formula & space group & system & method & strain energy [meV atom⁻¹] & ⟨σ∥⟩ (tension positive) [GPa] \\
\hline
YNbO4 & P2/c & -0.75% biaxial strain in the (010) plane & PET-OMat-S+D3(BJ) (machine-learned potential) & 1.409 & -2.459 \\